Calculated properties

Crystal; Symmetry; System; Functional; Remark; Result
NaH; Fm-3m; -; RPBE; -; computed smallest direct gap 4.686 eV
Co5Cu; P-3m1; +1.6% biaxial strain in the (0001) plane; DFT (PBE); doubtful; energy relative to the unstrained cell 7.198 meV/atom
PtPdSi2; P21/m; +1.2% uniaxial strain along [001]; DFT (PBE); -; density of states within about 0.2 eV of the Fermi level 0.264 states/eV per atom
rhombohedral Ag1 Cl2 Li1; R-3m, No. 166; -3% uniaxial strain along [0001]; r2SCAN meta-GGA; -; mean electron effective mass 0.40 m_e